{"formula": "lanthanum manganese rhodium germanide (La2MnRh4Ge3)", "sg": "No. 115", "case": "neutral antisite Mn on the La sublattice, 30-atom cell, from the pure elements", "xc": "r2SCAN+rVV10", "remark": "not the ground state; doubtful: it includes the strain energy of another functional's geometry", "formation energy [eV]": 3.13}
{"formula": "Hf4Se", "sg": "I-42d", "case": "(100) surface, 16.5 Å film", "xc": "HSE06 hybrid DFT", "calculated band gap [eV]": 0.00}
{"formula": "WCr3", "sg": "P4/mmm", "case": "neutral Cr vacancy (next to 8 Cr), 32-atom cell", "xc": "r2SCAN meta-GGA", "remark": "doubtful", "density of states within about 0.4 eV of the Fermi level [states/eV per atom]": 0.391, "spin polarisation near the Fermi level [%]": -36.86, "net spin moment of the cell [μB]": 4.993, "largest spin moment on one atom [μB]": 2.704}
{"formula": "cadmium mercury sulfide (CdHg2S3)", "sg": "No. 9", "xc": "MACE-MPA-0+D3(BJ) (machine-learned potential)", "bulk modulus [GPa]": 56}
{"formula": "Nb10Si6C", "sg": "P-31m", "xc": "r2SCAN meta-GGA", "lattice constant a [Å]": 7.566, "lattice constant c [Å]": 5.248}
{"formula": "intermetallic Sc4Pt2AuAg", "sg": "No. 166", "case": "neutral Pt monovacancy, 32-atom cell", "xc": "HSE06 hybrid DFT", "density of states within about 0.4 eV of the Fermi level [states/eV per atom]": 0.516}
{"formula": "lanthanum nickel sulfide (La2NiS)", "sg": "No. 63", "case": "neutral La monovacancy (7-fold site), 32-atom cell", "xc": "GGA-PBEsol", "remark": "doubtful: it relaxed to a cell whose proportions differ from the given one's by over 8%", "density of states within about 0.4 eV of the Fermi level [states/eV per atom]": 0.707}
{"formula": "Ca1 Fe2 P1 Si1", "sg": "No. 107", "xc": "PBEsol+DMFT", "largest lasting moment of a d shell in the paramagnet [μB]": 0.318, "largest instantaneous moment of a d shell [μB]": 1.681}
{"formula": "Co3Ag2Cu3", "sg": "Cm", "case": "neutral Cu vacancy (next to 3 Ag, 5 Co and 4 Cu), 24-atom cell", "xc": "HSE06 hybrid DFT", "remark": "doubtful: the cells may be in different spin or electronic states, so their differences needn't come from the stated change", "density of states within about 0.4 eV of the Fermi level [states/eV per atom]": 0.253, "spin polarisation near the Fermi level [%]": -15.01, "net spin moment of the cell [μB]": 18.06, "largest spin moment on one atom [μB]": 2.295}
{"formula": "intermetallic Pd12In3Sn", "sg": "No. 123", "xc": "r2SCAN meta-GGA", "lattice constant a [Å]": 3.997, "lattice constant c [Å]": 16.02}
{"formula": "intermetallic Ti2Rh(110)", "sg": "No. 139", "case": "4.3 Å film", "xc": "r2SCAN meta-GGA", "work function [eV]": 4.16}
{"formula": "indium palladium bismuth antimonide (InPd4BiSb2)", "sg": "No. 44", "xc": "r2SCAN meta-GGA", "density [g/cm³]": 9.870, "mean distance to the nearest neighbour [Å]": 2.730, "lattice constant a [Å]": 4.135, "lattice constant b [Å]": 11.48, "lattice constant c [Å]": 7.040, "mean distance from Sb to its 6 nearest neighbours [Å]": 2.753}
{"formula": "Ni2H", "sg": "P-3m1", "xc": "HSE06 hybrid DFT", "remark": "doubtful: it includes the strain energy of another functional's geometry", "formation energy [eV/atom]": 0.04, "measured": "NiH0.5 (alloy): formation enthalpy -2.2 kJ/mol, or -0.0152 eV/atom (298 K, calorimetry)"}
{"formula": "B1 Ga1 N4 Sc2", "sg": "No. 1", "xc": "r2SCAN meta-GGA", "mean distance from B to its 6 nearest neighbours [Å]": 2.330}
{"formula": "intermetallic Mn2FeSn(110)", "sg": "No. 216", "case": "6.3 Å film", "xc": "HSE06 hybrid DFT", "net magnetic moment [μB/atom]": 2.85}
{"formula": "Sr2PbO4-type Cd2SnO4(110)", "case": "9.7 Å film", "xc": "r2SCAN meta-GGA", "surface energy [J/m2]": 1.29}